DFT results

When an O atom (bonded to 2 Hf at 2.14 to 2.30 Å and 2 Zr at 2.21 to 2.33 Å; 4.6 Å from the defect's centre; 2.3 Å into the orthorhombic Hf0.5Zr0.5O2 from the interface) at an O vacancy (charge 0; 1.9 Å into the amorphous SiO2 from the interface) in a stack of orthorhombic Hf0.5Zr0.5O2(100) on amorphous SiO2 is calculated with r²SCAN ΔSCF on HSE06 geometries (remark: atoms' shifts narrowly missed their lab check; one small model of the interface; the alloy is an ordered stand-in), the O 1s core-level shift vs. the average line in pristine orthorhombic Hf0.5Zr0.5O2 is 0.08 eV.
When the B–C complex (B_{N}–C_{N}) in h-boron nitride (at the measured lattice, charge +3, atom: C with 4 B at 1.54 to 1.59 Å, part of the defect) is calculated with HSE06 ΔSCF on r²SCAN geometries (remark: such values missed their lab check), the C 1s binding energy minus that of carbon substituting for nitrogen in charge state -1 is 6.25 eV.
When the Sr–F complex (Sr_{Hf}–F_{i}) in baddeleyite-type hafnium oxide (charge -3, atom: F with 3 Hf at 2.21 to 2.82 Å, 7 O at 2.36 to 2.75 Å and 1 Sr at 2.48 Å, part of the defect) is calculated with PBEsol ΔSCF on r²SCAN geometries (remark: such values missed their lab check, which had only other elements), the F 1s binding energy minus that of fluorine substituting for oxygen in charge state +1 is -2.31 eV.
We ran r2SCAN on an O atom (bonded to 3 In and 1 Ga; 3.62 Å from the defect) at an O vacancy with one H 3.3 Å away (charge -1; as H on metal; the missing O was bonded to 2 Ga and 1 Zn; the metals nearest to the vacant site are Ga at 1.6 Å, In at 2.0 Å, Ga at 2.2 Å, Zn at 3.3 Å and In at 3.7 Å) in a-InGaZnO (In:Ga:Zn = 10:1:1) (remark: not checked against measurements; a learned potential made the glass; it may ionize in a larger cell; metals trap two of the electrons, and in HSE06 such forms are almost never as stable as charge +1; includes a lasting rearrangement of the glass; without the cell's charged background, about 0.2 eV higher per unit of positive charge; with the core hole its sign may differ) and found that its O 1s XPS binding energy shift (initial-state approximation) referenced to the mean of all O sites in the defect-free film is -0.59 eV and its O 1s BE shift (initial state only, same atom, defective minus pristine) is -0.40 eV.
We ran TASK on an As vacancy near the Al2O3/cation-terminated In0.5Ga0.5As(001) interface (interface 1 (cation-terminated upper (001) face of In0.5Ga0.5As under Al2O3), 2.0 Å into In0.5Ga0.5As) (remark: one site in one model; a metastable level in HSE06; includes a wider rearrangement of the stack; the same calculation in HSE06 missed its lab check) and found that its thermodynamic charge transition level ε(+1/0) referenced to the In0.5Ga0.5As valence band maximum is 0.54 eV and its thermodynamic charge transition level ε(0/-1) referenced to the In0.5Ga0.5As valence band maximum is 0.53 eV.
We ran harmonic transition-state theory on rev-vdW-DF2 on the surface reaction SiH2I2* → SiH2I* + I* on CoSi (100), Co/Si-terminated, carrying 5.1 I per nm² beforehand (surface cell area 1.17 nm²) (remark: this method missed its lab check on clean surfaces' barriers; the layer rearranges into a higher form than its reference, and a lower one may exist; the search may have missed a lower arrangement of the layer; only an estimate, as no saddle converged) and found that its log10(k_rev/s⁻¹) at 300 °C, per site at unit coverages is 8.4.
We ran HSE06 on N_O near the a-HfO2/a-InGaZn4O7 interface (layer: amorphous HfO2, distance from interface 2: 2.8 Å, bonded atoms: 3 Hf + 1 Zn) (remark: one site in one model) and found that its net spin magnetic moment in charge state +1 is 0.00 μ_B, its shortest bond length of the N atom, to O, charge state +1 is 1.481 Å and its IAO-based partial atomic charge on N at total charge +1 is -0.76 e.
We ran HSE06 on the Hf–F complex (Hf_{In}–F_{i}) in IGZO (InGaZnO4) in P2/m (ordered cation arrangement, at the In site with 6 O nearest neighbours, mean distance 2.19 Å, net magnetization 1 μB in charge state +1 and 0 μB in charge state 0, metastable structure in charge state +1) (remark: such values missed their lab check) and found that its effective phonon energy ħΩ in charge state +1, along the +1/0 configuration coordinate is 16 meV, its Franck–Condon relaxation energy in charge state 0 after a vertical transition from charge state +1 is 1.89 eV, its Huang–Rhys factor in charge state 0, starting from the geometry of charge state +1 is 76, its effective phonon energy ħΩ in charge state 0, along the +1/0 configuration coordinate is 23 meV and its spectral width of the emission at T = 0 K (e⁻ capture, initial q = +1) is 0.50 eV.
We ran r²SCAN with HSE06 band edges on Pd in an interstitial position (Pd_{i}) in tungsten trioxide (WO3) in P21/c (at the chemical-potential limit giving the lowest formation energy, Δμ(Pd) = 0 eV (elemental reference)) (remark: not converged with the cell's size; a lower state may be missing; not checked against measurements) and found that its charge-state 0 formation energy (EF at the VB maximum) is 2.57 eV.
We ran r²SCAN on r²SCAN+rVV10 geometries on 2H-MoTe2:Sb (P63/mmc, [Sb] = 5.4×10²⁰ cm⁻³, 2.08% of Te sites) (layered bulk, neutral dopants in a periodic supercell, undoped r2SCAN+rVV10 lattice parameters, without SOC) (remark: the same calculation in HSE06 missed its lab check) and found that its optical effective mass along c of the undoped host in the rigid-band approximation at the same hole concentration is 2.08 m₀ and its m_opt,⊥c of the pristine host under rigid-band hole doping to the same carrier concentration is 1.04 m₀.
We ran HSE06 on Ca on Ga's site next to interstitial H in beta-Ga2O3 in C2/m (on the Ga site with 6 O neighbours at a mean 2.00 Å, net spin 1 μB at charge +1 and 0 μB at charge 0) (remark: the host also self-traps holes; such energies were too low in their lab check) and found that its vertical valence-band-to-defect transition energy, initial charge +1 is 1.80 eV.
We ran RPBE on magnesium diffusion along the CSL heterointerface of Mo(110) and Ti-terminated TiN(111) (14:13 lattice match, 0.8° rotation, strains of 0.2% and -2.7% in TiN) (remark: the same calculation in r2SCAN missed its lab check; an idealized interface) and found that its segregation energy referenced to the solute's lowest-energy site in bulk Mo (negative values favor segregation) is -0.02 eV.
When solid In2(C7H17N2O)2(Me)4 (C7H17N2O has SMILES CN(C)CC([O-])CN(C)C) (molecular crystal, space group P-1, Z = 1 per primitive cell, ordered model of a disordered crystal) is calculated with r²SCAN+rVV10//rev-vdW-DF2 (remark: the same calculation in rev-vdW-DF2 missed its lab check on differences between like compounds; melting and decomposition are ignored; a very soft mode may overstate the entropy and pressure), the decadic logarithm of the saturation pressure p_sat in Pa at 150 °C is -1.1 and the decadic logarithm of the saturation pressure p_sat in Pa at 200 °C is 0.8.
We ran ωB97X-D3(BJ) on the transition state of the gas-phase protolysis Co(EtCp)2 + CH3OH → Co(CH3O)(EtCp) + EtCpH (quartet path; EtCpH: 1-ethylcyclopentadiene) and found that its r(H–C) for the bond being formed is 1.31 Å and its Mayer bond order of the incipient H···C bond is 0.57.
We ran r2SCAN on O in an interstitial position (O_{i}) in zirconium diboride (ZrB2) in P6/mmm (alternative low-energy site, O coordinated by 1 B, 1.29 Å from the nearest ideal B position) and found that its ħω_min of the three O normal modes (frozen host) is 84 meV, its O vibrational energy ħω (middle of three modes, frozen host lattice) is 84 meV and its highest vibrational mode energy ħω of O (host atoms fixed) is 91 meV.
When a Re atom occupying an Al lattice site (Re_{Al}) in α-alumina in R-3c (N↑ − N↓ equivalent to 1 μB at q = +3 and 2 μB at q = +2) is calculated with r2SCAN (remark: this method missed its lab check), the (+2/+3) level relative to the valence band maximum is 0.59 eV and the (+2/+3) level's depth below the conduction band minimum is 6.56 eV.